Simulation summary

* CuCs2BrCl6 [I4/mmm, #139], +1.5% [001]/[100] shear strain: HSE06 electron effective mass 0.63 m0